Calculated properties

TlHP₂O₇ (P2₁/c) by DFT (r2SCAN) -> high-frequency edge of the phonon DOS 3432 1/cm, highest Γ-point LO phonon wavenumber 3432 1/cm, average phonon frequency 592 1/cm, equivalent Debye temperature for the first phonon frequency moment 1135 K, largest gap in the phonon spectrum 2148 1/cm, zero-point energy (ZPE) 110.0 meV/atom
BaSrCaFeO₆ (F-43m) by r²SCAN+U (remark: has imaginary modes; may be too low, without LO-TO splitting) -> high-frequency edge of the phonon DOS 709 1/cm
Ca₂BiMnO₆ (Cmc2₁) by r²SCAN+U -> high-frequency edge of the phonon DOS 839 1/cm, highest Γ-point LO phonon wavenumber 838 1/cm, average phonon frequency 329 1/cm, equivalent Debye temperature for the first phonon frequency moment 632 K, largest gap in the phonon spectrum 160 1/cm, zero-point energy (ZPE) 61.3 meV/atom
ZrP2S7 (Fddd) by r²SCAN+rVV10 -> high-frequency edge of the phonon DOS 641 1/cm, highest Γ-point LO phonon wavenumber 640 1/cm, average phonon frequency 278 1/cm, equivalent Debye temperature for the first phonon frequency moment 533 K, largest gap in the phonon spectrum 70 1/cm, zero-point energy (ZPE) 51.7 meV/atom